Calculated properties

ordered Hf0.5Ti0.5Si2 (F222, #22), tantalum incorporated on the hafnium sublattice (Ta_Hf), 1 in every 6 substituted by DFT (PBEsol) -> cell length a 4.868 Å, cell length b 8.339 Å, unit-cell parameter c 8.675 Å, mean dopant-site bond length (CN = 10) 2.695 Å, change in average atomic volume -0.923 %
Pd1 Te2 (Pa-3, #205), arsenic incorporated on the tellurium sublattice (As_Te), 1 in every 16 substituted by rev-vdW-DF2 -> cell length a 6.610 Å, mean dopant-site bond length (CN = 4) 2.670 Å, change in average atomic volume -1.315 %
Nb1 O4 Y1 (P2/c, #13) by DFT (r2SCAN) -> cell length a 5.108 Å, cell length b 5.432 Å, unit-cell parameter c 5.313 Å, density ρ 5.565 g/cm^3, average nearest-neighbour interatomic distance 1.969 Å, angle between the a and c axes of the conventional cell 95.71 ° [experiment: Nb1 O4 Y1 (β-fergusonite, C2/c): density = 5.57 g/cm³ (calculated from cell)]
In4Te2SeS (P3m1), As substituting for Se, 1 in 4 by PBE+D3(BJ) -> cell length a 4.150 Å, unit-cell parameter c 16.49 Å, mean dopant-site bond length (CN = 3) 2.630 Å, change in average atomic volume -1.026 %
Al4 Cu1 Rh1 (I422, #97), manganese incorporated on the rhodium sublattice (Mn_Rh), 1 in every 4 substituted by DFT (PBE) -> cell length a 6.019 Å, unit-cell parameter c 5.048 Å, mean dopant-site bond length (CN = 10) 2.543 Å, change in average atomic volume -0.456 %
Ge1 Ir1 Pd1 (P4/nmm, #129) by DFT (PBE) -> cell length a 3.899 Å, unit-cell parameter c 6.328 Å
TiSi3O8 (Immm), N substituting for O (site 2 of 3), 1 in 24 by DFT (PBEsol) -> cell length a 5.524 Å, cell length b 6.032 Å, unit-cell parameter c 6.164 Å, mean dopant-site bond length (CN = 3) 1.858 Å, change in average atomic volume 0.697 %
Mo1 S1 Se1 (P-6m2, #187), scandium incorporated on the molybdenum sublattice (Sc_Mo) (next to 6 S), 1 in every 8 substituted by r²SCAN+D3(BJ) -> cell length a 3.298 Å, unit-cell parameter c 12.44 Å, mean dopant-site bond length (CN = 6) 2.512 Å, change in average atomic volume 2.220 %
Mo1 Se4 Ta1 (P-6m2, #187), phosphorus incorporated on the selenium sublattice (P_Se) (next to 3 Mo), 1 in every 16 substituted by PBE+D3(BJ) -> cell length a 3.354 Å, unit-cell parameter c 12.49 Å, mean dopant-site bond length (CN = 3) 2.413 Å, change in average atomic volume -1.187 %
Co3 Rh2 Ru1 (P3m1, #156), nickel incorporated on the cobalt sublattice (Ni_Co) (next to 9 Co and 3 Ru), 16.7% Ni substitution by DFT (PBE) -> cell length a 2.650 Å, unit-cell parameter c 12.46 Å, mean dopant-site bond length (CN = 12) 2.593 Å, change in average atomic volume 0.173 %
3R-CuInO2, tin incorporated on the indium sublattice (Sn_In), 1 in every 7 substituted by DFT (PBE) -> cell length a 3.368 Å, unit-cell parameter c 17.55 Å, mean dopant-site bond length (CN = 6) 2.145 Å, change in average atomic volume 0.951 %
As1 In1 (I-4m2, #119), biaxially strained by -3% in the (001) plane by DFT (PBEsol) -> cell length a 4.175 Å, unit-cell parameter c 6.288 Å
ordered CuS0.5Se0.5 (P3m1, #156), antimony incorporated on the selenium sublattice (Sb_Se) (site 2 of 3), 16.7% Sb substitution by DFT (PBEsol) -> cell length a 3.798 Å, unit-cell parameter c 17.04 Å, mean dopant-site bond length (CN = 4) 2.527 Å, change in average atomic volume 1.465 %
C3 Nb1 Ta2 (P-3m1, #164), nitrogen incorporated on the carbon sublattice (N_C) (next to 3 Nb and 3 Ta), 1 in every 12 substituted by DFT (r2SCAN) -> cell length a 3.160 Å, unit-cell parameter c 7.740 Å, mean dopant-site bond length (CN = 6) 2.284 Å, change in average atomic volume -0.264 %
NbSnS2 (P63/mmc), In substituting for Sn, 1 in 8 by DFT (r2SCAN) -> cell length a 3.342 Å, unit-cell parameter c 17.46 Å, mean dopant-site bond length (CN = 2) 2.824 Å, change in average atomic volume -0.067 %
TaNbC2 (P-6), N substituting for C (next to 3 Nb and 2 Ta), 16.7% N by DFT (r2SCAN) (remark: doubtful: the cell's symmetry or starting geometry may have kept it from a lower structure) -> cell length a 5.330 Å, unit-cell parameter c 5.944 Å, mean dopant-site bond length (CN = 5) 2.168 Å, change in average atomic volume -0.853 %
TiIrO4 (Cmmm), F substituting for O (next to 2 Ir and 1 Ti), 1 in 16 by DFT (r2SCAN) -> cell length a 6.432 Å, cell length b 6.520 Å, unit-cell parameter c 3.065 Å, mean dopant-site bond length (CN = 3) 2.092 Å, change in average atomic volume 1.068 %
Al1 As1 In5 P5 (P3m1, #156), cadmium incorporated on the aluminum sublattice (Cd_Al), 1 in every 4 substituted by DFT (PBEsol) -> cell length a 4.138 Å, unit-cell parameter c 20.32 Å, mean dopant-site bond length (CN = 4) 2.559 Å, change in average atomic volume 0.631 %
ordered Sn0.25Si0.75 (Fmm2, #42), gallium incorporated on the tin sublattice (Ga_Sn), 25% Ga substitution by DFT (PBEsol) -> cell length a 3.968 Å, mean dopant-site bond length (CN = 4) 2.436 Å
As1 In3 Sb2 (Imm2, #44) by DFT (PBEsol) -> cell length a 4.515 Å, cell length b 13.54 Å, unit-cell parameter c 6.364 Å
B1 Co1 Ni1 (Ima2, #46), manganese incorporated on the cobalt sublattice (Mn_Co), 25% Mn substitution by DFT (r2SCAN) -> cell length a 4.228 Å, cell length b 5.013 Å, unit-cell parameter c 4.981 Å, mean dopant-site bond length (CN = 15) 2.494 Å, change in average atomic volume 2.499 %
In3GaAs4 (R3m), Fe substituting for Ga, 1 in 4 by DFT (PBE) -> cell length a 4.299 Å, unit-cell parameter c 42.04 Å, mean dopant-site bond length (CN = 4) 2.488 Å, change in average atomic volume -0.560 %
Nb1 Se2 Te2 W1 (P3m1, #156), iodine incorporated on the tellurium sublattice (I_Te) (next to 3 Nb), 1 in every 8 substituted by PBE+D3(BJ) -> cell length a 3.452 Å, unit-cell parameter c 13.14 Å, mean dopant-site bond length (CN = 3) 2.818 Å, change in average atomic volume 0.582 %
InGaAlAs3 (P1), Hg substituting for Al (site 1 of 2), 1 in 4 by DFT (PBE) -> cell length a 4.191 Å, cell length b 7.210 Å, unit-cell parameter c 11.14 Å, mean dopant-site bond length (CN = 4) 2.645 Å, change in average atomic volume 1.713 %
Hf1 N3 Ti1 Zr1 (P3m1, #156) by DFT (r2SCAN) -> cell length a 3.159 Å, unit-cell parameter c 7.691 Å
Br1 F1 Pb1 (P4/nmm, #129), sulfur incorporated on the bromine sublattice (S_Br), 1 in every 8 substituted by DFT (PBEsol) -> cell length a 4.120 Å, unit-cell parameter c 7.564 Å, mean dopant-site bond length (CN = 13) 3.344 Å, change in average atomic volume -0.858 %
δ′-NbN, vanadium incorporated on the niobium sublattice, 1 in every 18 substituted by DFT (PBE) -> cell length a 2.975 Å, unit-cell parameter c 5.543 Å, mean dopant-site bond length (CN = 6) 2.169 Å, change in average atomic volume -0.985 %
zinc-blende GaSb, selenium incorporated on the antimony sublattice (Se_Sb), 6.25% Se substitution by DFT (PBE) -> cell length a 6.215 Å, mean dopant-site bond length (CN = 4) 2.659 Å, change in average atomic volume 0.023 %
ordered AlP0.5Sb0.5 (P3m1, #156), silicon incorporated on the phosphorus sublattice (Si_P), 1 in every 9 substituted by DFT (PBEsol) -> cell length a 4.080 Å, unit-cell parameter c 6.837 Å, mean dopant-site bond length (CN = 4) 2.436 Å, change in average atomic volume 0.186 %
LuN, (001) film, about 10 Å thick by DFT (PBE) -> cell length a 3.361 Å, average nearest-neighbour interatomic distance 2.293 Å, geometric thickness (center to center of the outermost atoms) 7.003 Å
C1 N2 Ti2 Zr1 (I4mm, #107), sulfur incorporated on the nitrogen sublattice (S_N) (next to 2 Ti and 4 Zr), 1 in every 10 substituted by DFT (r2SCAN) -> cell length a 3.161 Å, unit-cell parameter c 13.41 Å, mean dopant-site bond length (CN = 6) 2.410 Å, change in average atomic volume 3.958 %
ordered Ga0.5Al0.5As (P3m1, #156), tin incorporated on the aluminum sublattice (Sn_Al), -0.8% biaxial strain in the (0001) plane, 1/9 doping by DFT (PBEsol) -> cell length a 3.979 Å, unit-cell parameter c 6.690 Å, mean dopant-site bond length (CN = 4) 2.606 Å, change in average atomic volume 0.957 %